Compound, Space group, Case, Functional, Remark, Electron effective mass [m₀], expt.
chalcopyrite CdP2Sn, -, "[110], [001] shear strain component = +1.8%", LDA, doubtful: the gap is so narrow that the bands may be inverted, 0.03, unstrained CdP2Sn (I-42d): electron mass = 0.035 m_e (density-of-states)
C5H10N10O2, P-1, pressurized to 2 GPa, r²SCAN+D3(BJ)-ATM, doubtful, 4.78, -